First-principles data

1. Hf3Mo2WN6 (P-62m): vdW-DF-C09 (remark: doubtful: it includes the strain energy of another functional's geometry) energy of mixing ΔE_mix (reference states: HfWN2 and HfMoN2, both in space group P-6m2) -1.715 meV/atom